Computed values

Calculations on a surface Ru atom (bonded to 9 Ru, and to F of the adsorbate; level with the adsorbate-free surface's top heavy atom; one of 2 alike) beside intact adsorbed hexafluorobutadiene on Ru(0001) (clean surface) (coverage = 0.99/nm2) with PBEsol ΔSCF on r2SCAN+rVV10 geometries (remark: its lab check passed, but had no case like this) yield a core-level Ru 3d5/2 binding energy (from the Fermi level, calibrated to one measured line) of 279.71 eV and a core-level Ru 3d5/2 binding-energy shift (relative to the substrate's own line) of -0.28 eV.